First-principles data

compound; symmetry; case; method; average C_abs/V of a small sphere in water (λ = 400–700 nm) [μm² per μm³]; average C_abs/V of a small sphere in water (λ = 700–1350 nm) [μm² per μm³]; avg. imaginary dielectric constant from band-to-band transitions (800–2500 nm)
tetragonal SrMg2Ir2; I4/mmm; wavelength: 633, thickness: 10; r2SCAN meta-GGA; 12.4; 3.6; 28.5